Simulation summary

C₁₆Co₂F₂₄Se₈ in P1̄, no. 2, using the C₁₆Co₂F₂₄S₈ cell parameters / r²SCAN0 (remark: doubtful: the run may have ended in a false, metastable or unconverged electronic or spin state) / calculated min. direct gap: 1.202 eV / highest spin magnetic moment among all atomic sites: 1.187 Bohr magnetons
IrCu₁₁ in C2/m, no. 12 / r²SCAN / enthalpy of formation: 0.0 eV/atom
SrScNi₂Ga₂ in P3̄m1, no. 164, using the SrScPt₂Ga₂ cell parameters / r²SCAN / Hill-averaged Poisson ratio: 0.246 / v_L (polycrystal): 4.235 km/s / shear sound speed (polycrystalline): 2.459 km/s / Debye temperature (elastic): 296.1 K
OsP in Pnma, no. 62 / r²SCAN / theoretical density: 12.97 g/cc / nearest-neighbor distance averaged over all atoms: 2.320 Å / unit-cell parameter a: 5.471 Å / cell length b: 3.520 Å / lattice constant c: 5.881 Å / average Os-site bond length (6 nearest neighbors): 2.468 Å
Zr4TiSe5 in C2/m / SevenNet-0 (machine-learned potential) (remark: without LO-TO splitting) / highest phonon wavenumber at q = 0 (without LO–TO splitting): 219 cm⁻¹
VSi in P2₁3, no. 198 / r²SCAN+rVV10 / volume: 13 Å3/atom
Ti₂CoRuGe₂ in Pmc2₁, no. 26 / HSE / volume: 14 Å3/atom
AuCd₂InSe₄ in I4̄2m, no. 121 / HSE / calculated band gap: 0.6 eV
Sn₂SiGe₂ in R3m, no. 160 / r²SCAN / volume: 27 Å3/atom
C₂₆H₂₆S₂ in P1̄, no. 2 / mTASK (remark: doubtful) / m_e*: 4.11 m_0
Ta₂AuNiCu₂In₂ in P4̄m2, no. 115 / SevenNet-l3i5 (machine-learned potential) (remark: doubtful: it relaxed to a cell whose proportions differ from the given one's by over 8%) / bulk modulus: 157 GPa
ScMnGe in P4/nmm, no. 129 / r²SCAN+rVV10 (remark: doubtful: it includes the strain energy of another functional's geometry) / enthalpy of formation: -0.7 eV/atom
MgHF in Pmn2₁, no. 31 / TASK / energy at which optical absorption first reaches 10 per micrometre: 8.033 eV / reflectance at 589 nm: 3.260 % / index of refraction at 589 nm: 1.441 / imaginary part of the refractive index at 589 nm: 0.000 / index of refraction at 193 nm: 1.602 / imaginary part of the refractive index at 193 nm: 0.000
Sc2MoO6 in I-42m / WC / enthalpy of formation: -3.0 eV/atom
Ga2SeSTe in Cc, +4.5% shear strain between [010] and [001] / LAK (remark: doubtful) / directionally averaged hole effective mass (harmonic mean): 0.610 m_0
BaSrHf₂O₆ in P4/mmm, no. 123 / r²SCAN+rVV10 / m_e*: 0.48 m_0
Ru₂NiSn in P4/mmm, no. 123 / HSE / volume: 14 Å3/atom
GeSi₃ in P4̄m2, no. 115 / HSE06@PBE / calculated band gap: 0.9 eV
Mn₄CoPtNi₄ in P4/m, no. 83, (001) plane strained biaxially by +1% / optB86b-vdW (remark: not the ground state) / net magnetic moment μ: 1.6 μ_B/atom
Hg₂PoTe in P4/mmm, no. 123 / HSE (remark: without LO-TO splitting) / highest phonon wavenumber at q = 0 (without LO–TO splitting): 100 cm⁻¹
NbAu₅ in Cmmm, no. 65, +2% biaxial strain in (001), no Poisson relaxation / r²SCAN / calculated band gap: 0.0 eV
Al2MoO6 in P-31m / HSE / theoretical density: 4.930 g/cc / nearest-neighbor distance averaged over all atoms: 1.895 Å / unit-cell parameter a: 4.744 Å / lattice constant c: 4.249 Å / average Mo-site bond length (6 nearest neighbors): 1.910 Å
YPtSiGe in C2/m / r²SCAN / enthalpy of formation: -1.0 eV/atom
RuNi₂Al₃ in P4/mmm, no. 123 / SevenNet-l3i5 (machine-learned potential) / C44: 53.12 GPa / Hill-averaged Poisson ratio: 0.356 / v_L (polycrystal): 5.753 km/s / shear sound speed (polycrystalline): 2.721 km/s / Debye temperature (elastic): 391.0 K